Relaxed structures from a DFT study of these cases:
- bis(ethylcyclopentadienyl)ruthenium adsorbed on a full inhibitor layer of 1-hexene (bound by BuCHCH2 → C6H11* + ½ H2; 4.4 per nm²) on bare Ru(0001)
- the reaction Ru(EtCp)2 → C14H17Ru* + H* (by C-H scission; Ru(EtCp)2 = bis(ethylcyclopentadienyl)ruthenium) at a full inhibitor layer of 1-hexene (bound by BuCHCH2 → C6H11* + ½ H2; 4.4 per nm²) on bare Ru(0001)
- bis(ethylcyclopentadienyl)ruthenium adsorbed on a full inhibitor layer of 1-hexene (bound by BuCHCH2 → C6H11* + ½ H2; 4.4 per nm²), less one molecule per cell, on bare Ru(0001)
- the reaction Ru(EtCp)2 → C14H17Ru* + H* (by C-H scission; Ru(EtCp)2 = bis(ethylcyclopentadienyl)ruthenium) at a full inhibitor layer of 1-hexene (bound by BuCHCH2 → C6H11* + ½ H2; 4.4 per nm²), less one molecule per cell, on bare Ru(0001)

They can include metastable forms and reference structures, such as a clean host or a free molecule. Learned potentials proposed many of the starting structures, and made any amorphous part.

A slab (C50H84Ru101), relaxed in r2SCAN+rVV10 with the first 50 atoms held:
235
Lattice="13.485 0 0 -6.7425 11.6784 0 0 0 30" pbc="T T F"
Ru 0 1.557 6
Ru 2.697 1.557 6
Ru 5.394 1.557 6
Ru 8.091 1.557 6
Ru 10.788 1.557 6
Ru -1.349 3.893 6
Ru 1.348 3.893 6
Ru 4.045 3.893 6
Ru 6.742 3.893 6
Ru 9.439 3.893 6
Ru -2.697 6.229 6
Ru 0 6.229 6
Ru 2.697 6.229 6
Ru 5.394 6.229 6
Ru 8.091 6.229 6
Ru -4.046 8.564 6
Ru -1.349 8.564 6
Ru 1.348 8.564 6
Ru 4.045 8.564 6
Ru 6.742 8.564 6
Ru -5.394 10.9 6
Ru -2.697 10.9 6
Ru 0 10.9 6
Ru 2.697 10.9 6
Ru 5.394 10.9 6
Ru 1.348 0.779 8.126
Ru 4.045 0.779 8.126
Ru 6.742 0.779 8.126
Ru 9.439 0.779 8.126
Ru 12.136 0.779 8.126
Ru 0 3.114 8.126
Ru 2.697 3.114 8.126
Ru 5.394 3.114 8.126
Ru 8.091 3.114 8.126
Ru 10.788 3.114 8.126
Ru -1.349 5.45 8.126
Ru 1.348 5.45 8.126
Ru 4.045 5.45 8.126
Ru 6.742 5.45 8.126
Ru 9.439 5.45 8.126
Ru -2.697 7.786 8.126
Ru 0 7.786 8.126
Ru 2.697 7.786 8.126
Ru 5.394 7.786 8.126
Ru 8.091 7.786 8.126
Ru -4.046 10.121 8.126
Ru -1.349 10.121 8.126
Ru 1.348 10.121 8.126
Ru 4.045 10.121 8.126
Ru 6.742 10.121 8.126
Ru 2.71 1.556 10.21
Ru 5.381 1.555 10.225
Ru 10.774 1.555 10.248
Ru -1.35 3.889 10.245
Ru 1.335 3.894 10.247
Ru 6.74 3.9 10.232
Ru -2.7 6.224 10.188
Ru 2.701 6.224 10.187
Ru -1.357 8.549 10.249
Ru -5.394 10.911 10.243
Ru -2.707 10.914 10.237
Ru 2.701 10.907 10.228
Ru 8.082 1.548 10.265
Ru 0 1.551 10.265
Ru 4.054 3.901 10.272
Ru 9.432 3.902 10.258
Ru 0.01 6.235 10.269
Ru 5.395 6.231 10.253
Ru 8.103 6.228 10.276
Ru -4.038 8.553 10.262
Ru 1.363 8.561 10.265
Ru 4.039 8.552 10.253
Ru 6.743 8.579 10.261
Ru 0.002 10.909 10.254
Ru 5.394 10.899 10.258
Ru 6.762 0.786 12.321
Ru 9.423 0.818 12.296
Ru 0.006 3.141 12.289
Ru 2.646 3.087 12.27
Ru 8.114 3.123 12.295
Ru 10.758 3.08 12.286
Ru -1.349 5.423 12.316
Ru 4.066 5.453 12.325
Ru 6.732 5.459 12.295
Ru 0.006 7.786 12.289
Ru 5.462 7.781 12.3
Ru 8.035 7.779 12.294
Ru -1.353 10.094 12.29
Ru 4.029 10.115 12.317
Ru 6.73 10.124 12.325
Ru 1.34 0.775 12.375
Ru 3.986 0.788 12.371
Ru 12.131 0.816 12.365
Ru 5.409 3.149 12.361
Ru 1.327 5.431 12.368
Ru 9.407 5.435 12.386
Ru -4.029 10.116 12.384
Ru 1.331 10.11 12.376
Ru -2.687 7.836 12.495
Ru 2.711 7.832 12.478
C 5.287 1.532 13.744
C 2.689 6.246 13.762
C -2.702 6.252 13.768
C 0.085 0.182 13.867
C -2.74 9.299 13.897
C 2.594 9.262 13.899
H 6.237 0.882 14.072
H -1.663 5.723 14.074
H 3.722 5.723 14.092
H -1.774 9.873 14.188
H 6.794 10.773 14.238
H 3.487 9.844 14.296
C 12.633 1.006 14.546
C 5.256 2.717 14.537
C 1.619 5.726 14.544
C 1.364 9.564 14.54
C 9.751 5.724 14.587
C -3.851 9.76 14.639
H -0.564 2.051 14.698
H 0.665 8.725 14.653
H 2.333 3.724 14.827
H 4.284 3.061 14.883
H 0.88 6.437 14.918
H 5.441 8.259 14.891
H -4.632 9.028 14.856
H 7.341 2.733 14.967
H 10.718 3.863 15.008
H 8.996 6.423 14.951
H 10.617 0.735 15.198
H 6.502 6.904 15.3
H -3.006 11.618 15.259
C 6.404 3.052 15.449
C 1.777 4.49 15.39
C 9.978 4.53 15.479
H 0.215 11.064 15.519
H 1.936 11.396 15.492
H -4.734 11.501 15.492
C 11.628 0.502 15.553
H 0.789 4.05 15.57
H 9.052 3.955 15.558
H 6.476 4.139 15.584
C 1.198 10.595 15.621
C -3.802 10.934 15.579
H 4.95 11.085 15.606
C 5.719 7.56 15.693
H 4.844 6.943 15.912
H -1.693 6.511 16.319
H -0.935 4.935 16.439
H 3.516 5.039 16.541
H 2.962 8.654 16.594
H 6.098 1.297 16.665
C 2.476 4.74 16.727
H -2.191 8.926 16.745
H 7.022 8.975 16.689
H 11.707 2.212 16.846
C 6.279 2.37 16.814
C 11.81 1.122 16.937
C 10.447 4.925 16.884
C -1.669 5.593 16.92
C 6.188 8.31 16.939
H -1.455 10.507 16.906
H 0.474 1.155 16.954
C 1.31 9.969 17.014
C -3.589 10.54 17.045
H 2.897 2.664 17.095
H 0.568 9.165 17.101
H 8.38 2.118 17.188
H 1.997 5.587 17.238
H 3.428 10.216 17.245
H 5.394 2.759 17.332
H 9.702 5.592 17.331
H 5.379 8.949 17.302
C 2.688 9.412 17.338
C -2.248 9.867 17.307
H -4.406 9.888 17.381
H 10.465 4.027 17.516
C -0.341 0.81 17.601
H 10.989 0.795 17.589
C 2.435 3.509 17.623
C 7.51 2.562 17.69
H -3.659 11.449 17.656
H 6.524 11.4 17.689
H 1.388 3.231 17.777
H 7.722 3.633 17.784
H 1.036 10.719 17.766
C 6.619 7.36 18.012
H 8.819 7.724 18.182
C -1.218 5.922 18.336
H -0.25 6.429 18.345
H 4.725 6.267 18.497
C 7.952 7.159 18.494
C 5.787 6.388 18.657
C 2.754 8.811 18.735
H 4.173 3.945 18.849
H -1.939 6.578 18.832
H 2.052 7.977 18.834
C -1.994 9.608 18.785
H -0.437 2.536 18.905
H -1.127 5.016 18.941
H 7.157 0.874 19.009
C -0.23 1.464 18.971
C 3.112 3.714 18.97
H 3.752 8.437 18.972
H -1.022 9.14 18.953
C 7.342 1.95 19.073
H -2.758 8.948 19.205
H 0.764 1.346 19.404
C 7.941 6.08 19.431
H -2.02 10.542 19.353
H 2.655 4.545 19.516
C 6.599 5.601 19.529
H 2.488 9.555 19.493
H 6.489 2.394 19.593
H 3.036 2.822 19.597
H 12.532 1.038 19.673
H 8.228 2.101 19.694
H -5.306 10.832 19.738
H 8.797 5.682 19.954
H 6.261 4.784 20.148
H 5.469 10.343 20.071
Ru 6.665 7.677 20.182
H -4.184 9.923 20.728
C 5.883 9.626 20.765
C -5.127 10.472 20.755
C 7.26 9.542 21.152
H 2.537 0.654 21.404
H 4.098 8.417 21.377
C 5.157 8.607 21.453
C -5.002 11.655 21.718
H 0.809 0.544 21.766
C 7.37 8.466 22.089
C 6.079 7.888 22.273
H 8.282 8.154 22.577
H -4.773 11.308 22.728
H 5.837 7.062 22.922

A slab (C36H66Ru100), relaxed in r2SCAN+rVV10 with the first 50 atoms held:
202
Lattice="13.485 0 0 -6.7425 11.6784 0 0 0 27.5" pbc="T T F"
Ru 0 1.557 6
Ru 2.697 1.557 6
Ru 5.394 1.557 6
Ru 8.091 1.557 6
Ru 10.788 1.557 6
Ru -1.349 3.893 6
Ru 1.348 3.893 6
Ru 4.045 3.893 6
Ru 6.742 3.893 6
Ru 9.439 3.893 6
Ru -2.697 6.229 6
Ru 0 6.229 6
Ru 2.697 6.229 6
Ru 5.394 6.229 6
Ru 8.091 6.229 6
Ru -4.046 8.564 6
Ru -1.349 8.564 6
Ru 1.348 8.564 6
Ru 4.045 8.564 6
Ru 6.742 8.564 6
Ru -5.394 10.9 6
Ru -2.697 10.9 6
Ru 0 10.9 6
Ru 2.697 10.9 6
Ru 5.394 10.9 6
Ru 1.348 0.779 8.126
Ru 4.045 0.779 8.126
Ru 6.742 0.779 8.126
Ru 9.439 0.779 8.126
Ru 12.136 0.779 8.126
Ru 0 3.114 8.126
Ru 2.697 3.114 8.126
Ru 5.394 3.114 8.126
Ru 8.091 3.114 8.126
Ru 10.788 3.114 8.126
Ru -1.349 5.45 8.126
Ru 1.348 5.45 8.126
Ru 4.045 5.45 8.126
Ru 6.742 5.45 8.126
Ru 9.439 5.45 8.126
Ru -2.697 7.786 8.126
Ru 0 7.786 8.126
Ru 2.697 7.786 8.126
Ru 5.394 7.786 8.126
Ru 8.091 7.786 8.126
Ru -4.046 10.121 8.126
Ru -1.349 10.121 8.126
Ru 1.348 10.121 8.126
Ru 4.045 10.121 8.126
Ru 6.742 10.121 8.126
Ru 2.711 1.555 10.209
Ru 5.382 1.556 10.226
Ru 10.774 1.553 10.247
Ru -1.35 3.89 10.245
Ru 1.334 3.893 10.249
Ru 6.741 3.899 10.232
Ru -2.7 6.223 10.187
Ru 2.701 6.224 10.188
Ru -1.355 8.549 10.246
Ru 4.04 8.551 10.248
Ru -5.395 10.91 10.245
Ru -2.706 10.914 10.236
Ru 2.7 10.907 10.231
Ru -0.001 1.549 10.264
Ru 8.083 1.549 10.266
Ru 4.054 3.901 10.274
Ru 9.432 3.902 10.257
Ru 0.01 6.234 10.265
Ru 5.394 6.231 10.255
Ru 8.104 6.229 10.278
Ru -4.036 8.554 10.261
Ru 1.362 8.561 10.265
Ru 6.741 8.58 10.265
Ru 0.004 10.909 10.254
Ru 5.397 10.901 10.255
Ru 6.764 0.786 12.322
Ru 9.426 0.821 12.296
Ru 0.006 3.136 12.289
Ru 2.648 3.088 12.269
Ru 8.114 3.122 12.296
Ru 10.755 3.082 12.284
Ru -1.351 5.427 12.314
Ru 4.062 5.456 12.331
Ru 6.728 5.465 12.298
Ru 0.005 7.783 12.287
Ru 5.463 7.78 12.298
Ru 8.027 7.782 12.298
Ru -1.347 10.091 12.289
Ru 4.04 10.109 12.32
Ru 6.727 10.121 12.326
Ru 1.344 0.766 12.37
Ru 3.985 0.787 12.367
Ru 12.139 0.827 12.37
Ru 5.41 3.151 12.362
Ru 1.326 5.435 12.362
Ru 9.405 5.434 12.384
Ru -4.024 10.118 12.382
Ru 1.336 10.12 12.38
Ru -2.686 7.834 12.486
Ru 2.706 7.83 12.48
C 5.283 1.532 13.74
C 2.674 6.247 13.772
C -2.71 6.257 13.766
C 0.089 0.233 13.889
C -2.719 9.295 13.885
C 2.632 9.275 13.878
H 6.226 0.878 14.077
H -1.677 5.724 14.075
H 3.697 5.726 14.11
H 3.57 9.843 14.23
H -1.738 9.86 14.165
H 6.761 10.859 14.308
C 12.688 1.16 14.509
C 5.239 2.717 14.533
C 1.583 5.74 14.534
H -0.424 2.188 14.615
C 9.736 5.742 14.585
C 1.464 9.651 14.583
C -3.802 9.779 14.644
H 0.721 8.863 14.748
H 2.291 3.742 14.844
H 4.26 3.056 14.867
H 8.976 6.446 14.926
H 0.848 6.464 14.892
H -4.602 9.075 14.879
H 7.312 2.7 15.02
H 10.714 3.901 15.056
H -2.892 11.62 15.216
H 10.736 1.368 15.333
C 1.69 4.496 15.376
H 4.651 11.42 15.423
H 2.226 11.458 15.43
C 11.651 0.8 15.541
C 6.368 3.04 15.473
H 0.693 4.049 15.475
C 9.963 4.569 15.504
H -4.617 11.559 15.467
H 9.042 3.986 15.588
H 6.456 4.126 15.601
C 1.455 10.71 15.649
C -3.703 10.967 15.56
H 0.497 11.24 15.634
H -1.778 6.62 16.309
H -0.968 5.071 16.423
H 3.057 8.558 16.474
H 5.954 1.299 16.672
H 3.313 5.082 16.669
H 0.687 0.571 16.848
C 6.181 2.362 16.832
C 2.278 4.727 16.766
H -2.056 8.995 16.782
C 10.425 4.995 16.904
C -1.713 5.709 16.915
H -1.34 10.592 16.885
C 12.087 1.07 16.984
H 3.819 10.041 17.017
C 1.666 10.102 17.043
C -3.48 10.597 17.03
H -1.183 2.141 17.107
H 2.776 2.66 17.09
H 8.26 2.019 17.243
C 2.985 9.357 17.219
H 6.385 10.877 17.163
H 5.301 2.785 17.332
H 1.724 5.528 17.272
H 0.839 9.411 17.254
C -2.127 9.955 17.308
C 13.296 0.253 17.422
H 9.665 5.646 17.355
H -4.282 9.932 17.374
H 10.482 4.103 17.54
H 11.239 0.851 17.647
C 2.237 3.461 17.614
H -3.565 11.514 17.626
C 7.397 2.48 17.742
H 1.197 3.122 17.691
H 1.596 10.901 17.792
H 7.652 3.538 17.875
C -1.24 6.061 18.318
H -0.29 6.599 18.3
C 3.133 8.767 18.614
H 4.078 8.232 18.726
H -1.968 6.696 18.829
H 2.325 8.061 18.826
C -1.876 9.757 18.797
C 0.099 0.375 18.912
H -1.104 5.161 18.924
H 6.914 0.768 18.981
C 2.82 3.657 19.006
H 3.862 3.983 18.951
H -0.908 9.292 18.99
C 7.168 1.825 19.097
H 0.276 1.417 19.193
H -2.645 9.12 19.242
H -5.761 11.477 19.199
H -1.899 10.714 19.324
H 3.097 9.547 19.38
H 12.74 0.014 19.504
H 6.341 2.303 19.627
H 2.789 2.735 19.59
H 2.267 4.423 19.555
H 8.054 1.888 19.733

A slab (C36H66Ru100), relaxed in r2SCAN+rVV10 with the first 50 atoms held:
202
Lattice="13.485 0 0 -6.7425 11.6784 0 0 0 27.5" pbc="T T F"
Ru 0 1.557 6
Ru 2.697 1.557 6
Ru 5.394 1.557 6
Ru 8.091 1.557 6
Ru 10.788 1.557 6
Ru -1.349 3.893 6
Ru 1.348 3.893 6
Ru 4.045 3.893 6
Ru 6.742 3.893 6
Ru 9.439 3.893 6
Ru -2.697 6.229 6
Ru 0 6.229 6
Ru 2.697 6.229 6
Ru 5.394 6.229 6
Ru 8.091 6.229 6
Ru -4.046 8.564 6
Ru -1.349 8.564 6
Ru 1.348 8.564 6
Ru 4.045 8.564 6
Ru 6.742 8.564 6
Ru -5.394 10.9 6
Ru -2.697 10.9 6
Ru 0 10.9 6
Ru 2.697 10.9 6
Ru 5.394 10.9 6
Ru 1.348 0.779 8.126
Ru 4.045 0.779 8.126
Ru 6.742 0.779 8.126
Ru 9.439 0.779 8.126
Ru 12.136 0.779 8.126
Ru 0 3.114 8.126
Ru 2.697 3.114 8.126
Ru 5.394 3.114 8.126
Ru 8.091 3.114 8.126
Ru 10.788 3.114 8.126
Ru -1.349 5.45 8.126
Ru 1.348 5.45 8.126
Ru 4.045 5.45 8.126
Ru 6.742 5.45 8.126
Ru 9.439 5.45 8.126
Ru -2.697 7.786 8.126
Ru 0 7.786 8.126
Ru 2.697 7.786 8.126
Ru 5.394 7.786 8.126
Ru 8.091 7.786 8.126
Ru -4.046 10.121 8.126
Ru -1.349 10.121 8.126
Ru 1.348 10.121 8.126
Ru 4.045 10.121 8.126
Ru 6.742 10.121 8.126
Ru 2.711 1.555 10.207
Ru 5.383 1.554 10.226
Ru -1.352 3.889 10.249
Ru 1.334 3.89 10.244
Ru 6.742 3.897 10.231
Ru -2.7 6.223 10.188
Ru 2.701 6.222 10.186
Ru -1.355 8.551 10.246
Ru 4.038 8.554 10.25
Ru -5.395 10.912 10.238
Ru -2.707 10.917 10.236
Ru 2.702 10.908 10.229
Ru -0.005 1.549 10.269
Ru 8.082 1.546 10.269
Ru 10.776 1.556 10.254
Ru 4.052 3.902 10.269
Ru 9.432 3.9 10.257
Ru 0.008 6.234 10.274
Ru 5.393 6.23 10.252
Ru 8.104 6.227 10.278
Ru -4.038 8.555 10.259
Ru 1.366 8.565 10.266
Ru 6.741 8.574 10.256
Ru 0.005 10.913 10.255
Ru 5.39 10.902 10.267
Ru 6.767 0.79 12.332
Ru 9.428 0.81 12.303
Ru 0.001 3.143 12.292
Ru 2.645 3.083 12.267
Ru 5.403 3.146 12.348
Ru 8.116 3.125 12.295
Ru 10.76 3.081 12.293
Ru -1.355 5.423 12.318
Ru 4.064 5.451 12.328
Ru 6.727 5.464 12.294
Ru 0.01 7.791 12.289
Ru 5.455 7.781 12.294
Ru 8.025 7.78 12.294
Ru -1.353 10.103 12.283
Ru 4.025 10.11 12.316
Ru 6.726 10.117 12.325
Ru 1.341 0.773 12.363
Ru 3.998 0.793 12.375
Ru 12.121 0.816 12.4
Ru 1.322 5.423 12.361
Ru 9.402 5.439 12.384
Ru -4.027 10.12 12.376
Ru 1.331 10.106 12.388
Ru -2.685 7.846 12.472
Ru 2.72 7.821 12.468
C 0.1 0.122 13.834
C 5.296 1.548 13.762
C 2.675 6.234 13.764
C -2.715 6.281 13.76
C 2.523 9.193 13.929
C -2.746 9.293 13.891
H 6.259 0.935 14.106
H -1.705 5.733 14.089
H 3.697 5.716 14.109
H -1.788 9.867 14.19
H 6.813 10.694 14.185
H 3.368 9.731 14.423
C 5.206 2.756 14.519
C 1.58 5.734 14.527
H 0.558 8.544 14.512
C 1.236 9.417 14.487
C 12.722 0.915 14.624
C 9.701 5.833 14.577
C -3.863 9.743 14.626
H -0.465 1.954 14.781
H 4.209 3.062 14.831
H -4.653 9.015 14.822
H 2.313 3.754 14.903
H 0.845 6.459 14.879
H 8.964 6.58 14.878
H 7.256 2.798 15.107
H 10.567 3.963 15.127
H 6.428 4.343 15.245
H -2.968 11.54 15.341
C 6.308 3.265 15.412
C 1.683 4.509 15.395
H 4.61 11.138 15.407
H -4.712 11.531 15.418
H 0.69 4.048 15.474
C 9.865 4.697 15.547
H 0.011 10.795 15.579
C -3.83 10.904 15.581
H 1.729 11.16 15.602
H 10.206 1.655 15.726
H 8.911 4.177 15.669
C 1.004 10.337 15.652
C 11.911 0.336 15.754
H -1.676 6.662 16.328
C 10.978 1.327 16.436
H -1.039 5.03 16.378
H 2.476 8.005 16.461
H 5.88 11.64 16.508
H 5.252 1.032 16.67
H 11.55 2.226 16.705
H 3.25 5.173 16.719
C 2.217 4.806 16.795
H -2.389 8.849 16.84
C 6.045 3.015 16.899
C 10.37 5.164 16.917
C -1.699 5.73 16.905
H 3.273 9.483 16.944
H 6.971 1.083 17.003
C 1.117 9.59 16.989
H 0.28 8.884 17.075
C -3.789 10.475 17.051
H 5.092 3.484 17.177
H 1.637 5.627 17.234
C 2.426 8.829 17.181
H -1.654 10.397 17.205
C 6.012 1.541 17.274
H 2.744 2.776 17.282
H 9.682 5.915 17.325
H -4.655 9.837 17.27
C -2.508 9.754 17.447
H 2.922 11.604 17.394
H 6.817 3.524 17.489
H 10.336 4.313 17.605
C 10.327 0.745 17.686
C 2.158 3.596 17.718
H -3.9 11.369 17.676
H 1.122 3.236 17.763
H 0.986 10.312 17.807
H 8.817 2.292 17.871
H 11.101 0.294 18.318
C -1.17 5.972 18.312
H -0.206 6.484 18.301
C 9.542 1.766 18.497
C 2.578 8.293 18.597
H 3.491 7.704 18.709
C 5.73 1.317 18.753
H -1.04 5.028 18.849
H 10.206 2.515 18.934
H -1.864 6.586 18.89
H 1.735 7.651 18.869
C -2.476 9.397 18.926
H 5.78 0.26 19.018
H 4.735 1.683 19.019
C 2.655 3.909 19.122
H 3.698 4.238 19.106
H -3.262 8.678 19.173
H -1.518 8.959 19.216
H 8.995 1.291 19.314
H 2.613 9.11 19.323
H 6.453 1.852 19.373
H -2.639 10.284 19.544
H 2.065 4.713 19.57
H 2.59 3.04 19.779

A slab (C50H84Ru101), relaxed in r2SCAN+rVV10 with the first 50 atoms held:
235
Lattice="13.485 0 0 -6.7425 11.6784 0 0 0 30" pbc="T T F"
Ru 0 1.557 6
Ru 2.697 1.557 6
Ru 5.394 1.557 6
Ru 8.091 1.557 6
Ru 10.788 1.557 6
Ru -1.349 3.893 6
Ru 1.348 3.893 6
Ru 4.045 3.893 6
Ru 6.742 3.893 6
Ru 9.439 3.893 6
Ru -2.697 6.229 6
Ru 0 6.229 6
Ru 2.697 6.229 6
Ru 5.394 6.229 6
Ru 8.091 6.229 6
Ru -4.046 8.564 6
Ru -1.349 8.564 6
Ru 1.348 8.564 6
Ru 4.045 8.564 6
Ru 6.742 8.564 6
Ru -5.394 10.9 6
Ru -2.697 10.9 6
Ru 0 10.9 6
Ru 2.697 10.9 6
Ru 5.394 10.9 6
Ru 1.348 0.779 8.126
Ru 4.045 0.779 8.126
Ru 6.742 0.779 8.126
Ru 9.439 0.779 8.126
Ru 12.136 0.779 8.126
Ru 0 3.114 8.126
Ru 2.697 3.114 8.126
Ru 5.394 3.114 8.126
Ru 8.091 3.114 8.126
Ru 10.788 3.114 8.126
Ru -1.349 5.45 8.126
Ru 1.348 5.45 8.126
Ru 4.045 5.45 8.126
Ru 6.742 5.45 8.126
Ru 9.439 5.45 8.126
Ru -2.697 7.786 8.126
Ru 0 7.786 8.126
Ru 2.697 7.786 8.126
Ru 5.394 7.786 8.126
Ru 8.091 7.786 8.126
Ru -4.046 10.121 8.126
Ru -1.349 10.121 8.126
Ru 1.348 10.121 8.126
Ru 4.045 10.121 8.126
Ru 6.742 10.121 8.126
Ru 2.712 1.561 10.199
Ru 5.386 1.554 10.225
Ru 10.774 1.558 10.248
Ru -1.355 3.887 10.246
Ru 1.332 3.888 10.238
Ru -2.7 6.219 10.184
Ru 2.701 6.222 10.182
Ru -1.351 8.556 10.241
Ru -5.392 10.918 10.235
Ru -2.702 10.915 10.226
Ru 2.701 10.908 10.232
Ru -0.006 1.551 10.257
Ru 8.081 1.55 10.274
Ru 4.055 3.899 10.264
Ru 6.743 3.899 10.252
Ru 9.434 3.9 10.256
Ru 0.003 6.236 10.265
Ru 8.106 6.225 10.269
Ru 5.386 6.255 10.267
Ru -4.041 8.553 10.258
Ru 1.37 8.562 10.271
Ru 4.046 8.56 10.255
Ru 6.734 8.574 10.267
Ru 0.009 10.917 10.256
Ru 5.384 10.9 10.261
Ru 1.343 0.791 12.349
Ru 6.761 0.796 12.337
Ru 9.433 0.803 12.302
Ru -0.002 3.142 12.282
Ru 2.649 3.089 12.26
Ru 8.126 3.122 12.304
Ru 10.757 3.082 12.291
Ru -1.358 5.425 12.308
Ru 1.3 5.418 12.343
Ru 4.027 5.444 12.294
Ru 6.73 5.438 12.299
Ru 0.009 7.793 12.285
Ru 8.102 7.772 12.29
Ru -1.344 10.107 12.278
Ru 4.013 10.116 12.318
Ru 6.745 10.18 12.341
Ru 3.994 0.792 12.357
Ru 12.12 0.813 12.391
Ru 5.399 3.141 12.357
Ru 9.406 5.441 12.398
Ru -2.687 7.857 12.449
Ru -4.014 10.131 12.36
Ru 1.336 10.107 12.391
Ru 5.431 7.71 12.464
Ru 2.714 7.808 12.477
H 6.739 8.674 13.255
C -2.694 6.307 13.745
C 0.12 0.225 13.846
C 5.25 1.552 13.767
C 2.581 6.221 13.786
C 2.517 9.188 13.935
C -2.734 9.295 13.871
H 6.202 0.946 14.121
H 3.516 5.615 14.117
H -1.678 5.768 14.076
H -1.778 9.86 14.188
H 6.857 10.802 14.191
H 3.358 9.733 14.432
C 5.126 2.749 14.532
C 1.434 5.767 14.502
H 6.784 6.421 14.495
C 5.827 6.988 14.503
H 0.545 8.539 14.494
C 1.225 9.41 14.485
C 12.684 0.985 14.6
C 9.745 5.885 14.598
C -3.861 9.752 14.588
H -0.565 2.041 14.748
H 4.111 3.059 14.783
H 5.074 6.258 14.801
H 0.709 6.525 14.805
H -4.647 9.021 14.788
H 9.015 6.639 14.894
H 2.037 3.755 14.963
H 10.547 3.998 15.17
H 9.84 0.961 15.283
H 7.1 2.647 15.334
H -2.906 11.489 15.339
H 6.388 4.25 15.408
C 1.434 4.561 15.406
H 6.608 8.837 15.413
H -4.65 11.575 15.384
C 6.162 3.185 15.534
H 0.409 4.169 15.465
H 0.018 10.835 15.534
H 4.917 11.012 15.502
C 10.019 4.835 15.642
C 5.915 8.025 15.648
C -3.805 10.9 15.553
C 11.875 0.388 15.714
C 0.974 10.314 15.658
H 1.749 11.086 15.678
H 4.927 8.476 15.786
H 10.8 2.216 16.016
H 9.082 4.438 16.046
C 10.601 1.142 16.057
H -1.684 5.836 16.33
H 2.293 7.918 16.504
H 12.517 0.394 16.608
H 2.978 5.224 16.737
H -2.573 8.703 16.676
H 4.29 1.353 16.755
C 1.939 4.88 16.81
C -2.602 5.42 16.769
H 5.945 0.813 16.873
C 6.363 7.332 16.9
C 5.704 2.955 16.978
H 8.547 7.793 16.982
H 0.079 8.864 16.973
C 0.948 9.534 16.977
C -3.815 10.432 17.009
H 7.982 1.154 17.078
H 4.893 3.656 17.21
H 1.369 5.725 17.214
H -3.126 6.27 17.222
H 3.093 9.311 17.19
H -4.755 9.908 17.22
H -1.712 10.125 17.22
C 5.231 1.54 17.28
C 2.187 8.697 17.268
C 10.079 0.791 17.443
H 2.441 2.864 17.376
H -1.644 3.603 17.412
C 7.707 7.244 17.381
C -2.632 9.549 17.372
H 3.221 11.382 17.526
H 6.527 3.22 17.648
H 4.519 6.271 17.581
H 8.846 2.555 17.688
C 5.581 6.433 17.693
H -3.815 11.317 17.655
C 8.761 1.469 17.773
H 0.816 3.354 17.817
C 1.855 3.703 17.773
H 0.78 10.241 17.801
C -2.22 4.425 17.857
H 6.804 11.321 18.15
H 10.84 1.071 18.181
H 10.36 3.97 18.274
C 7.76 6.288 18.442
H -0.515 5.552 18.575
C 6.437 5.783 18.636
C 2.109 8.068 18.652
H 8.425 1.235 18.785
C 5.05 1.304 18.773
H 2.96 7.415 18.848
H 1.194 7.479 18.759
C -2.689 9.029 18.802
H 4.738 0.281 18.988
C -1.413 5.072 18.974
H 8.639 6.001 19.002
H -3.587 8.423 18.962
H -1.816 8.417 19.042
H 3.383 4.396 19.148
Ru 6.432 7.894 19.061
H 4.297 1.979 19.186
C 2.339 4.069 19.17
H 4.405 10.027 19.154
C -6.384 11.243 19.199
H -5.294 11.194 19.211
H 5.985 1.486 19.311
H 6.137 5.047 19.367
H 2.091 8.838 19.429
H 0.272 1.718 19.496
H -1.997 5.844 19.481
H -2.724 9.852 19.521
H 1.748 4.89 19.583
H -1.096 4.342 19.722
C 5.184 9.563 19.742
C 6.548 9.993 19.797
H 2.268 3.226 19.86
C -0.107 0.807 19.964
H 12.288 0.865 19.989
C 5.027 8.444 20.618
C 7.232 9.12 20.697
H 4.114 7.9 20.803
H -5.204 9.183 20.948
H 0.245 0.781 20.997
C 6.299 8.168 21.207
H 6.515 7.374 21.905
